Computed values

## tetragonal Pb₃SnS₄ in P4mm
DFT-LDA results
volume: 24 Å³ per atom

## tetragonal La₂NiTi₃O₁₀ in I4̄m2, +3% biaxial strain in the (110) plane
SevenNet-0 (machine-learned potential) results
volume: 13 Å³ per atom